{"compound": "triclinic BaCu2TiTe3Se", "space_group": "P1, No. 1", "method": "rev-vdW-DF2", "hole mass (harmonic mean over directions) [m_e]": 0.418}
{"compound": "Ag2TeI6", "space_group": "R-3", "method": "rVV10", "hole mass (harmonic mean over directions) [m_e]": 0.894, "shear modulus (Hill average) [GPa]": 8.14, "Young's modulus (Hill average) [GPa]": 21.67, "elastic constant C11 [GPa]": 36.45, "elastic constant C12 [GPa]": 17.43}